Calculated properties

SiGe7 in Cm, #8 / LDA (remark: doubtful: it includes the strain energy of another functional's geometry) / ΔH_mix from the P63/mmc end members Si and Ge 6.731 meV atom⁻¹
Si3Ge5 in Cm, #8 / r2SCAN (remark: doubtful) / ΔH_mix from the P63/mmc end members Si and Ge 12.91 meV atom⁻¹
Si7Ge in Cm, #8 / TM (remark: doubtful: it includes the strain energy of another functional's geometry) / ΔH_mix from the P63/mmc end members Si and Ge 4.626 meV atom⁻¹